First-principles data

Formula & Symmetry & Case & Theory & Remark & Result \\
\hline
m-HfO$_{2}$ & - & Ru replacing Hf, total magnetic moment 3 μB for q = +1 and 2 μB for q = 0 & HSE06 & the host also self-traps holes; such barriers missed their lab check, and real ones can be far lower & classical thermal barrier for hole capture from the 1D configuration-coordinate model, starting charge state 0 0.37 eV; activation barrier for capture of a hole at charge 0, Marcus model 0.30 eV \\
Al$_{4}$W & Cm & r2SCAN cell and atomic positions, with b > a > c & r2SCAN + Boltzmann transport with a constant mean free path & not checked against measurements & orbital MR (B ⊥ I, Bλ = 100 T nm, three-axis average) 1.2 %; orbital MR (B ⊥ I, Bλ = 1000 T nm, three-axis average) 40 %; longitudinal orbital MR (three-axis average, field × mean free path = 100 T nm) 0.35 %; longitudinal orbital MR (three-axis average, field × mean free path = 1000 T nm) 11 % \\
the reaction cyclo[CH2CHCHCHCHCH]* → C6H6* + H* on Al-terminated Al3Ti(110) & - & - & rev-vdW-DF2 & not checked against measurements & ΔE$_{r}$ (each adsorbed species calculated separately) -0.34 eV \\
isolated system of one neutral potassium atom and one neutral nickel atom & - & energy: CM frame, scattering: classical, potential: repulsive part, state: lowest found & scalar-relativistic r2SCAN & not checked against measurements & momentum-transfer cross section at 100 eV 3.02 Å²; momentum-transfer cross section at 300 eV 1.82 Å²; momentum-transfer cross section at 1000 eV 0.987 Å²; momentum-transfer cross section at 3000 eV 0.480 Å² \\
Mo(110) slab with a p(2×1) array of O adatoms in threefold-coordinated hollows (½ monolayer) & - & C atom (in CH3; bonded to 3 H, and to 2 Mo of the surface) of reacted InMe3 (split into CH3In (on Mo) and 2 × CH3 (on Mo)), θ = 0.89 nm⁻² & r2SCAN+rVV10 & other products may be lower & carbon–hydrogen bond length 1.10 Å; shortest adsorbate–surface C–Mo distance 2.26 Å; maximum C–Mo bond distance to the substrate 2.48 Å; height along the surface normal, measured from the adsorbate-free slab's topmost heavy atom 0.9 Å \\
amorphous mixed oxide of indium, gallium and zinc in the atomic proportions 1:3:2 & - & Ga atom (neighbours O at 1.85, 1.85, 1.87 and 2.00 Å; nearest metal Ga at 2.91 Å), non-defective cell, melt-quench realization 2 & r2SCAN ΔSCF & not checked against measurements; a learned potential made the glass & Ga 2p core-level binding energy shift relative to the Ga average in the defect-free film -0.14 eV \\
gaseous CuCl(NH3) & - & name: amminechlorocopper & binary-encounter-Bethe (BEB) theory on Hartree-Fock orbitals with an ωB97M-V threshold & not checked against measurements; its ionization threshold is unsure; Hartree-Fock's electronic state may differ from DFT's & total electron impact ionisation cross-section at 70 eV 9.55 Å²; total electron impact ionisation cross-section at 100 eV 9.59 Å²; total electron impact ionisation cross-section at 200 eV 8.24 Å²; total electron impact ionisation cross-section at 500 eV 5.33 Å²; total electron impact ionisation cross-section at 1000 eV 3.39 Å² \\
Ru substituting for Co at the Σ11 (113)[1-10] symmetric tilt grain boundary in fluorite CoSi2 & - & substituting for Co 2.0 Å from the boundary plane, one solute atom per 0.94 nm² & r2SCAN & not checked against measurements & segregation energy from substitutional solution in the CoSi$_{2}$ bulk (negative when the solute is bound) -0.20 eV \\
GaN & - & As interstitial & G0W0@r2SCAN + r2SCAN relaxation energies & a lower state may be missing; an unsure finite-size correction; the host's gap may be too narrow; not converged with the cell's size; not checked against measurements & transition level ε(1+/3+) measured from the VBM 1.37 eV \\
clean (100)-oriented TiN surface & - & MoO2Cl2 adsorbed on a full inhibitor layer of pivalic acid (bound by tBuCOOH → C5H9O2* + ½ H2; 3.9 per nm²), A = 1.78 nm² per cell & transition-state theory on r2SCAN+rVV10 & not checked against measurements; the adsorbed precursor is ionized, so this holds only at about one per cell; the reference layer relaxed to a lower form; with estimated vibrations & Arrhenius activation energy of molecular desorption at 400 °C 0.52 eV; lg(A/s⁻¹) for desorption of the undissociated molecule, T = 400 °C 16.4; 250 °C rate constant for desorption as the intact molecule, as log10(k/s⁻¹) 11.4; 400 °C rate constant for desorption as the intact molecule, as log10(k/s⁻¹) 12.6 \\
elementary step Ta(C$_{2}$H$_{4}$)Cl$_{4}$* + * → TaCl$_{4}$* + C$_{2}$H$_{4}$* on Al-terminated Al$_{3}$Ta(110) & - & - & harmonic transition-state theory on optB88-vdW//rev-vdW-DF2 & the same calculation in rev-vdW-DF2 missed its lab check on barriers & 200 °C forward rate constant, log10(k/s⁻¹) 6.2; 300 °C forward rate constant, log10(k/s⁻¹) 7.5; 400 °C forward rate constant, log10(k/s⁻¹) 8.5 \\
ZrO$_{2}$($\bar{1}$11) (monoclinic, clean surface) & - & C atom (in C9H24HfN3; bonded to 3 H and C; one of 3 alike) of the adsorbed product of the step Hf(NEtMe)4 → Hf(NEtMe)3* + NEtMe*, θ = 0.75 nm⁻² & r2SCAN ΔSCF on r2SCAN+rVV10 geometries & not checked against measurements; the product may have lower forms & C 1s BE shift referenced to C attached to 3 H and one C in TEMAHf vapor -0.15 eV; initial-state part of the C 1s shift (relative to C bonded to 3 H and C in gaseous Hf(NEtMe)4) 0.80 eV; final-state (screening) part of the C 1s shift (relative to C bonded to 3 H and C in gaseous Hf(NEtMe)4) -0.95 eV \\
Ti & P6$_{3}$/mmc & interstitial H atom at a prismatic edge dislocation with b = 1/3⟨11-20⟩, dislocation with 1/3⟨11-20⟩ Burgers vector on the (1$\bar{1}$00) slip plane, line sense along [0001], supercell length 9.2 Å per defect along the line & RPBE on PBEsol geometries & the same calculation in r2SCAN missed its lab check in other metals & binding energy to the dislocation (positive = attractive) 0.20 eV \\
the reaction CH2CHCHCH2O* → CH2CHCHCHO* + H* on Ru(0001) & - & - & r2SCAN+rVV10//rev-vdW-DF2 & the same calculation in rev-vdW-DF2 missed its lab check & E$_{TS}$ − E$_{IS}$, with the adsorbed reactant as initial state 0.48 eV \\
α-cristobalite SiO2(101) with 4.9 NH2 per nm² & - & reaction N-H* + ZrCl4 → N-ZrCl3* + HCl (first ligand exchange), 1.63 nm² cell & RPBE//r2SCAN+rVV10 & not checked against measurements; the surface is metastable, as it has a lower form & binding energy of the reactant to the surface (negative if bound) -0.04 eV; ΔE$_{rxn}$ (separated reactants → separated products) 0.77 eV; ΔE$_{rxn}$ from separated reactants to products still adsorbed on the surface 0.92 eV; gaseous product desorption energy -0.15 eV \\
B2 MgY & Pm$\bar{3}$m & structure optimized with r2SCAN & HSE06 + Boltzmann transport with a constant mean free path & the same calculation in r2SCAN missed its lab check; the mean Hall coefficient's sign depends on the scattering that is assumed & ordinary Hall coefficient R$_{0}$ in the weak-field limit at 295 K (negative for electron-like carriers) 1.49 ×10⁻¹⁰ m³/C \\